[a collision-limit estimate on ωB97M(2)//PBE0-D3(BJ)] gas-phase reaction SnMe3(SMe) → SnMe3 + SMe (remark: not checked against measurements): log10 of an upper bound on the high-pressure rate constant in s⁻¹ (200 °C) = -15.3, log10 of an upper bound on the high-pressure rate constant in s⁻¹ (300 °C) = -9.4, log10 of an upper bound on the high-pressure rate constant in s⁻¹ (400 °C) = -5.3
[a collision-limit estimate on PBE0-D3(BJ)] gas-phase reaction SiMe3(CH2SiMe3) → SiMe3 + CH2SiMe3 (remark: not checked against measurements): log10 of an upper bound on the high-pressure rate constant in s⁻¹ (200 °C) = -20.2, log10 of an upper bound on the high-pressure rate constant in s⁻¹ (300 °C) = -13.0, log10 of an upper bound on the high-pressure rate constant in s⁻¹ (400 °C) = -8.0
[a collision-limit estimate on ωB97M(2)//PBE0-D3(BJ)] gas-phase reaction Ru(cod)(CO)3 → Ru(CO)3 + cod, cod: 1,5-cyclooctadiene (remark: not checked against measurements): log10 of an upper bound on the high-pressure rate constant in s⁻¹ (200 °C) = -10.2, log10 of an upper bound on the high-pressure rate constant in s⁻¹ (300 °C) = -4.9, log10 of an upper bound on the high-pressure rate constant in s⁻¹ (400 °C) = -1.2
[a collision-limit estimate on PBE0-D3(BJ)] gas-phase reaction Al(guan)3 → Al(guan)2 + guan, guan: N,N'-diisopropyl-2-dimethylamidoguanidinato (remark: not checked against measurements): log10 of an upper bound on the high-pressure rate constant in s⁻¹ (200 °C) = -22.1, log10 of an upper bound on the high-pressure rate constant in s⁻¹ (300 °C) = -14.3, log10 of an upper bound on the high-pressure rate constant in s⁻¹ (400 °C) = -8.8
[a collision-limit estimate on CCSD(T)//PBE0-D3(BJ)] the gas-phase reaction ZnMe(vinyl) → ZnMe + vinyl (remark: not checked against measurements): log10 of an upper bound on the high-pressure rate constant in s⁻¹ (200 °C) = -20.7, log10 of an upper bound on the high-pressure rate constant in s⁻¹ (300 °C) = -13.9, log10 of an upper bound on the high-pressure rate constant in s⁻¹ (400 °C) = -9.1
[a collision-limit estimate on r2SCAN-D4//PBE0-D3(BJ)] gas-phase reaction GeH3(OMe) → GeH3 + OMe (remark: not checked against measurements): log10 of an upper bound on the high-pressure rate constant in s⁻¹ (200 °C) = -18.8, log10 of an upper bound on the high-pressure rate constant in s⁻¹ (300 °C) = -12.4, log10 of an upper bound on the high-pressure rate constant in s⁻¹ (400 °C) = -7.9
[a collision-limit estimate on CCSD(T)//PBE0-D3(BJ)] gas-phase reaction [AlMe2(NH2)]2 → 2 AlMe2(NH2) (remark: not checked against measurements): log10 of an upper bound on the high-pressure rate constant in s⁻¹ (200 °C) = -5.7, log10 of an upper bound on the high-pressure rate constant in s⁻¹ (300 °C) = -1.2, log10 of an upper bound on the high-pressure rate constant in s⁻¹ (400 °C) = 1.9
[a collision-limit estimate on PBE0-D3(BJ)] gas-phase reaction [GaMe2(OMe)]2 → 2 GaMe2(OMe) (remark: not checked against measurements): log10 of an upper bound on the high-pressure rate constant in s⁻¹ (200 °C) = 0.3, log10 of an upper bound on the high-pressure rate constant in s⁻¹ (300 °C) = 3.7, log10 of an upper bound on the high-pressure rate constant in s⁻¹ (400 °C) = 6.0
[a collision-limit estimate on CCSD(T)//PBE0-D3(BJ)] gas-phase reaction Sc(SiMe3)3 → Sc(SiMe3)2 + SiMe3 (remark: not checked against measurements; a large T1 diagnostic): log10 of an upper bound on the high-pressure rate constant in s⁻¹ (200 °C) = -4.4, log10 of an upper bound on the high-pressure rate constant in s⁻¹ (300 °C) = -0.1, log10 of an upper bound on the high-pressure rate constant in s⁻¹ (400 °C) = 2.9
[a collision-limit estimate on ωB97M-V//PBE0-D3(BJ)] the gas-phase reaction Ti(NMe2) → Ti + NMe2 (remark: not checked against measurements; a ground state's spin is unsure): log10 of an upper bound on the high-pressure rate constant in s⁻¹ (200 °C) = -12.1, log10 of an upper bound on the high-pressure rate constant in s⁻¹ (300 °C) = -7.1, log10 of an upper bound on the high-pressure rate constant in s⁻¹ (400 °C) = -3.5
[a collision-limit estimate on r2SCAN-D4//PBE0-D3(BJ)] gas-phase reaction Sn(iPr)(NMe2)3 → Sn(iPr)(NMe2)2 + NMe2 (remark: not checked against measurements): log10 of an upper bound on the high-pressure rate constant in s⁻¹ (200 °C) = -1.6, log10 of an upper bound on the high-pressure rate constant in s⁻¹ (300 °C) = 2.2, log10 of an upper bound on the high-pressure rate constant in s⁻¹ (400 °C) = 5.0
[a collision-limit estimate on r2SCAN-D4//PBE0-D3(BJ)] gas-phase reaction SiMe3(iPr-amd) → SiMe3 + iPr-amd, iPr-amd: N,N'-diisopropylacetamidinato (remark: not checked against measurements): log10 of an upper bound on the high-pressure rate constant in s⁻¹ (200 °C) = -17.5, log10 of an upper bound on the high-pressure rate constant in s⁻¹ (300 °C) = -10.8, log10 of an upper bound on the high-pressure rate constant in s⁻¹ (400 °C) = -6.1
[a collision-limit estimate on r2SCAN-D4//PBE0-D3(BJ)] gas-phase reaction [CuCl]2 → 2 CuCl (remark: not checked against measurements): log10 of an upper bound on the high-pressure rate constant in s⁻¹ (200 °C) = -8.3, log10 of an upper bound on the high-pressure rate constant in s⁻¹ (300 °C) = -3.9, log10 of an upper bound on the high-pressure rate constant in s⁻¹ (400 °C) = -0.9
[a collision-limit estimate on r2SCAN-D4//PBE0-D3(BJ)] gas-phase reaction Hf(OSiMe3)4 → Hf(OSiMe3)3 + OSiMe3 (remark: not checked against measurements): log10 of an upper bound on the high-pressure rate constant in s⁻¹ (200 °C) = -40.5, log10 of an upper bound on the high-pressure rate constant in s⁻¹ (300 °C) = -29.7, log10 of an upper bound on the high-pressure rate constant in s⁻¹ (400 °C) = -22.1
[a collision-limit estimate on CCSD(T)//PBE0-D3(BJ)] gas-phase reaction BCpCl2 → BCl2 + Cp (remark: not checked against measurements): log10 of an upper bound on the high-pressure rate constant in s⁻¹ (200 °C) = -20.2, log10 of an upper bound on the high-pressure rate constant in s⁻¹ (300 °C) = -13.3, log10 of an upper bound on the high-pressure rate constant in s⁻¹ (400 °C) = -8.4
[a collision-limit estimate on ωB97M-V//PBE0-D3(BJ)] the gas-phase reaction AlH2(iBu) → AlH2 + iBu (remark: not checked against measurements): log10 of an upper bound on the high-pressure rate constant in s⁻¹ (200 °C) = -17.9, log10 of an upper bound on the high-pressure rate constant in s⁻¹ (300 °C) = -11.5, log10 of an upper bound on the high-pressure rate constant in s⁻¹ (400 °C) = -7.0
[a collision-limit estimate on PBE0-D3(BJ)] gas-phase reaction Co(iPr-fmd)2 → Co(iPr-fmd) + iPr-fmd, iPr-fmd: N,N'-diisopropylformamidinato (remark: not checked against measurements): log10 of an upper bound on the high-pressure rate constant in s⁻¹ (200 °C) = -23.5, log10 of an upper bound on the high-pressure rate constant in s⁻¹ (300 °C) = -15.7, log10 of an upper bound on the high-pressure rate constant in s⁻¹ (400 °C) = -10.3
[a collision-limit estimate on r2SCAN-D4//PBE0-D3(BJ)] gas-phase reaction InMe2(NMe2) → InMe(NMe2) + Me (remark: not checked against measurements): log10 of an upper bound on the high-pressure rate constant in s⁻¹ (200 °C) = -8.2, log10 of an upper bound on the high-pressure rate constant in s⁻¹ (300 °C) = -3.5, log10 of an upper bound on the high-pressure rate constant in s⁻¹ (400 °C) = -0.3
[a collision-limit estimate on ωB97M(2)//PBE0-D3(BJ)] the gas-phase reaction BiMe2(CF3) → BiMe2 + CF3 (remark: not checked against measurements): log10 of an upper bound on the high-pressure rate constant in s⁻¹ (200 °C) = -6.3, log10 of an upper bound on the high-pressure rate constant in s⁻¹ (300 °C) = -2.0, log10 of an upper bound on the high-pressure rate constant in s⁻¹ (400 °C) = 1.0
[a collision-limit estimate on PBE0-D3(BJ)] gas-phase reaction Si(OMe)3(OCH2CF3) → Si(OMe)3 + OCH2CF3 (remark: not checked against measurements): log10 of an upper bound on the high-pressure rate constant in s⁻¹ (200 °C) = -34.6, log10 of an upper bound on the high-pressure rate constant in s⁻¹ (300 °C) = -24.9, log10 of an upper bound on the high-pressure rate constant in s⁻¹ (400 °C) = -18.2
[a collision-limit estimate on r2SCAN-D4//PBE0-D3(BJ)] gas-phase reaction In(thd)3 → In(thd)2 + thd, thd: 2,2,6,6-tetramethyl-3,5-heptanedionato (remark: not checked against measurements): log10 of an upper bound on the high-pressure rate constant in s⁻¹ (200 °C) = -18.5, log10 of an upper bound on the high-pressure rate constant in s⁻¹ (300 °C) = -11.2, log10 of an upper bound on the high-pressure rate constant in s⁻¹ (400 °C) = -6.1
[a collision-limit estimate on r2SCAN-D4//PBE0-D3(BJ)] gas-phase reaction GaMe3(PMe3) → GaMe3 + PMe3 (remark: not checked against measurements): log10 of an upper bound on the high-pressure rate constant in s⁻¹ (200 °C) = 9.4, log10 of an upper bound on the high-pressure rate constant in s⁻¹ (300 °C) = 10.9, log10 of an upper bound on the high-pressure rate constant in s⁻¹ (400 °C) = 11.9
[a collision-limit estimate on CCSD(T)//PBE0-D3(BJ)] gas-phase reaction GeH2Et2 → GeH2Et + Et (remark: not checked against measurements): log10 of an upper bound on the high-pressure rate constant in s⁻¹ (200 °C) = -14.8, log10 of an upper bound on the high-pressure rate constant in s⁻¹ (300 °C) = -8.7, log10 of an upper bound on the high-pressure rate constant in s⁻¹ (400 °C) = -4.4
[a collision-limit estimate on PBE0-D3(BJ)] gas-phase reaction TiCl3(NEtMe) → TiCl2(NEtMe) + Cl (remark: not checked against measurements): log10 of an upper bound on the high-pressure rate constant in s⁻¹ (200 °C) = -26.7, log10 of an upper bound on the high-pressure rate constant in s⁻¹ (300 °C) = -19.0, log10 of an upper bound on the high-pressure rate constant in s⁻¹ (400 °C) = -13.7